A sulfur-on-carbon substitution next to a sulfur-on-carbon substitution (S_C–S_C) in 4H-carborundum (4H polytype, charge state 0, point group Cs) was studied in HSE06 at r2SCAN's lattice, where its mean distance from S to 3 Si neighbours (for the defect's S) equals 2.159 Å.